Computed values

Task: estimate the GGA-PBEsol result for a neutral H_i center in wurtzite GaAs (cell size N_atoms = 36).
Answer: maximum atomic displacement in the host lattice 0.472 angstrom

Q: What does r²SCAN+D3(BJ)-ATM give for a neutral V_O center (next to 2 Al and 1 Ge) in Ga2Al2GeO8 (C2/m) (vs. pure elements, 26 atoms/cell) (remark: doubtful: it includes the strain energy of another functional's geometry)?
A: The energy of formation is 5.86 eV.

Q: What does HSE give for the (100) surface plane of TiO2 (anatase) (7.6 Å thick film)?
A: The ionization potential is 8.24 eV.
As measured, TiO2 (anatase, I41/amd) has an ionisation energy of 7.3 eV (valence band maximum relative to vacuum).

Q: What does LDA give for tetragonal WSi2 (110) (I4/mmm) (13.6 Å thick film) (remark: doubtful: it includes the strain energy of another functional's geometry)?
A: The surface energy γ is 2.73 J/m^2.